Task: estimate the r²SCAN result for a P-for-S substitution in a sheet of WSSe (1/12 substitution) (remark: doubtful: it includes the strain energy of another functional's geometry).
Answer: substitution energy 2.03 eV

Q: What does GGA-PBEsol give for a F-for-O substitution in rutile-type iridium(IV) oxide (1/16 substitution)?
A: The substitution energy is 0.55 eV.

Task: estimate the GGA-PBEsol result for a Zn-for-Al substitution in ordered In0.75Al0.25P (R3m) (1/4 substitution).
Answer: substitution energy 1.28 eV

Task: estimate the GGA-PBE result for an As-for-S substitution in ordered HgS0.5Te0.5 (P-4m2) (doped at 1 in 8, biaxially strained by -0.5% in the (001) plane).
Answer: substitution energy 0.80 eV

Task: estimate the GGA-PBE result for a Sb-for-P substitution in chalcopyrite NaPN2 (I-42d) (1/8 substitution).
Answer: substitution energy 4.56 eV

Q: What does SevenNet-l3i5 (machine-learned potential) give for a Sn-for-Ga substitution (site 2 of 2) in InGa2Al3N6 (P3m1) (1/6 substitution)?
A: The substitution energy is 2.15 eV.

Task: estimate the GGA-PBE result for an In-for-Sn substitution (next to 4 Ge) in ordered Sn0.25Si0.25Ge0.5 (P3m1) (1/8 substitution).
Answer: substitution energy 0.25 eV

Q: What does r²SCAN give for a Zn-for-Cd substitution (site 1 of 6) in Cd6S5Se (Cm) (1/18 substitution)?
A: The substitution energy is -0.27 eV.